With HSE06, we obtain for the P–vacancy complex (P_{Si}–V_{O}) in zircon-type ZrSiO4 (ground-state configuration in each charge state) (remark: not checked against measurements) a defect relaxation volume for q = 0 of -0.7 Å3.
Calculations on Al on Si's site next to N on C's site in 4H-SiC [P63mc] (in its lowest form at each charge) with r2SCAN (remark: not checked against measurements) yield a defect relaxation volume for q = 0 of 0.5 Å3, a slope of the defect formation energy versus biaxial strain in the (001) plane (tensile positive) for charge state 0 of -22 meV/%, a lowest slope of formation energy vs. tensile strain among defect orientations, uniaxial stress along [100], charge 0 of -11 meV/% and a dE_f/dε for uniaxial stress ∥ [100] (ε > 0 in tension, q = 0, max. over orientations) of -6 meV/%.